Computed values

Task: estimate the rVV10 result for alpha-oxygen (uniaxially strained by +2% along [010]) (remark: doubtful: a reported test of magnetic order or of stability may not show what is said of it).
Answer: net magnetization 1.0 μ_B/atom

Task: estimate the WC result for Cu3Mn [Pm-3m] (remark: not the ground state).
Answer: net magnetization 1.0 μ_B/atom

Q: What does DFT-LDA give for Mn2N (dimanganese nitride) [Pbcn] (ferromagnetic configuration)?
A: The net magnetization is 1.0 μ_B/atom.

Q: What does DFT-LDA give for C20H12N4NiS8 [P-1] (at 2 GPa)?
A: The net magnetization is 0.0 μ_B/atom.